Calculated properties

formula & symmetry & case & functional & result \\
\hline
cesium manganese trichloride (CsMnCl$_3$) & Pm-3m & (001) plane strained biaxially by +3% & DFT (PBEsol) & largest spin moment on one atom 4.336 μB; magnetocrystalline anisotropy (positive for an easy axis) -0.005 meV/atom; magnetocrystalline anisotropy per volume (positive for an easy axis) -0.033 MJ/m³; orbital moment of the most magnetic element 0.004 μB; energy relative to the unstrained cell 8.440 meV/atom; mean in-plane stress, positive in tension 1.768 GPa \\
BeCd4S5 & I-4 & +1.5% biaxial strain in the (001) plane & DFT (r2SCAN) & volume 23 Å³/atom \\